[AM05+U] Gd2Ti2O7 pyrochlore: max. atomic spin moment ms = 6.858 Bohr magnetons; vs lab value: ordered moment = 1.9 μB (pyrochlore, for Gd, 0.25 K, less ordered Gd sublattice (1/4 of sites), 4-k model, neutron diffraction)
[r2SCAN meta-GGA] monoclinic CaFeO2Cl [C2/m] (remark: not the ground state): max. atomic spin moment ms = 3.924 Bohr magnetons
[DFT-LDA] orthorhombic Ni2AsPO8 [Imm2]: max. atomic spin moment ms = 0.785 Bohr magnetons
[r2SCAN+D3(BJ)] ZrMo2O8 [P-3m1], Zn substituting for Mo, 16.7% Zn (remark: doubtful): max. atomic spin moment ms = 1.813 Bohr magnetons
[GGA-PBEsol] tetragonal BaLa2FeS5 [I4/mcm] (remark: doubtful: it relaxed to a cell whose proportions differ from the given one's by over 8%): max. atomic spin moment ms = 3.013 Bohr magnetons
[HSE12s] CeTeCl, (001) film, about 8 Å thick, with Se for the outermost Te: max. atomic spin moment ms = 0.993 Bohr magnetons
[HISS] tetragonal MnFe2F8 [I-42m] (remark: not the ground state): max. atomic spin moment ms = 4.477 Bohr magnetons
[GGA-PBEsol] MnZn2WO6 [R3] (remark: not the ground state): max. atomic spin moment ms = 4.032 Bohr magnetons
[PBEsol+SOC] monoclinic Mg2MnCl6 [C2/m]: max. atomic spin moment ms = 4.428 Bohr magnetons, max. abs. orbital moment on a single atom = 0.003 Bohr magnetons
[r2SCAN+rVV10] tetragonal ordered Hf0.5Zr0.5O2 [I41md], Sc_Hf, 1 in 4 (remark: doubtful: the cells may differ in a second way, such as a distortion that only some of them made, so their differences needn't come from the stated change): max. atomic spin moment ms = 0.530 Bohr magnetons
[r2SCAN meta-GGA] orthorhombic Ti3Fe4P4 [Immm], Mn_Ti (6-fold site), 1 in 9 (remark: doubtful): max. atomic spin moment ms = 3.919 Bohr magnetons
[HSE06 hybrid DFT] Cs2MoOF5, (100) film, about 10 Å thick ({110} on the underlying cubic axes), with Br for the outermost F: max. atomic spin moment ms = 0.549 Bohr magnetons
[r2SCAN+rVV10] rhombohedral Mg3MoO6 [R-3], neutral Mg_i, 40-atom cell (remark: doubtful: differences from other cells or methods may come from unequal k-meshes, smearings or other settings): max. atomic spin moment ms = 0.556 Bohr magnetons
[GGA-PBEsol] rhombohedral Na2Mn3Cl8 [R-3m], F_Cl (3-fold site), 1 in 16 (remark: doubtful): max. atomic spin moment ms = 4.131 Bohr magnetons
[HSE06 hybrid DFT] tetragonal Ca2CuAgCoO2S2 [I-4m2] (remark: doubtful): max. atomic spin moment ms = 2.650 Bohr magnetons
[GGA-PBEsol] (11-20) trigonal SrRuOsO6 surface [P312], 5.3 Å film (remark: doubtful): max. atomic spin moment ms = 0.001 Bohr magnetons
[HSE06 hybrid DFT] tetragonal Cs2CuMnI6 [I4/mmm]: max. atomic spin moment ms = 4.408 Bohr magnetons
[HSE06 hybrid DFT] monoclinic HfGeN2O [Cm], C_N (next to 2 Ge and 1 Hf), 1 in 14 (remark: doubtful: two programs disagree under PBEsol): max. atomic spin moment ms = 0.548 Bohr magnetons
[MS-B86bl] tetragonal BaHo2PdO5 [P4/mbm]: max. atomic spin moment ms = 3.896 Bohr magnetons
[TASK] Sr4FeSbO8 [Cmmm] (remark: not the ground state): max. atomic spin moment ms = 4.216 Bohr magnetons
[HSE12s] rhombohedral SrSc2FeO6 [R-3]: max. atomic spin moment ms = 3.950 Bohr magnetons
[HSE06 hybrid DFT] (100) orthorhombic CaNi2O5 surface [Pmmn], 7.2 Å film: max. atomic spin moment ms = 0.807 Bohr magnetons
[OFR2] CoAl2S4 [I41/amd] (remark: not the ground state): max. atomic spin moment ms = 2.342 Bohr magnetons
[GGA-PBEsol] Al6BAs7 [R3m], neutral As vacancy (site 4 of 7), 56-atom cell: max. atomic spin moment ms = 0.082 Bohr magnetons